HSE06 on r²SCAN geometries predicts that Ti-doped 4H-SiC (P6₃mc, 3.0×10²¹ cm⁻³, 6.25% of C sites substituted) (uncharged dopants in a regular array, each on a quasi-cubic site next to 4 silicon atoms, r2SCAN lattice as before doping, mirror-only site symmetry, SOC ignored) (remark: not checked against measurements; the structure may be peculiar to so small a cell) has a computed band center of the lowest impurity band in the band gap, measured from the valence band maximum of 0.91 eV, a computed lowest in-gap impurity band, lower edge relative to the valence band maximum of 0.69 eV, a computed top of the lowest impurity-derived gap band above Ev of 1.20 eV, an occupation of the lowest impurity band in the band gap of 100 %, a localisation on the Ti atom of the lowest in-gap impurity band of 37 % and a fraction on the neighbours of Ti of the lowest impurity band in the gap of 32 %.